DFT results

Within RPBE//rev-vdW-DF2, Mo–Cl bond scission in surface-bound Mo((CH3)3CN)2Cl2, yielding Mo((CH3)3CN)2Cl* and Cl*, on a (110) molybdenum surface with 11.4 coadsorbed O atoms per nm² (1.75 nm² cell) (remark: the layer has a lower arrangement that the search missed; the barrier may be too high, as the path starts above the reactants' lowest state; the layer rearranges into a higher form than its reference, and a lower one may exist) is found to have a transition-state energy relative to the gas-phase reactant of 2.58 eV.
Within RPBE//rev-vdW-DF2, the reaction (CH3)2NNH2* → N(CH3)2* + NH2* on Ru(0001) precovered with 2.0 CH2CHCHCH2 per nm² (1.02 nm² cell) (remark: any barrier to entering the layer is left out) is found to have a transition-state energy relative to the gas-phase reactant of 0.53 eV.